DFT results

Cr2VO5 (chromium vanadium oxide) (space group I41/amd, tetragonal), absolute temperature 300 K
functional: r2SCAN+U
cubic anharmonicity of the forces at classical thermal amplitudes as a percentage of the harmonic term: 14
4ph percentage of the scattering rate of heat-carrying modes: 6
percentage of lattice thermal conductivity from wave-like tunnelling: 4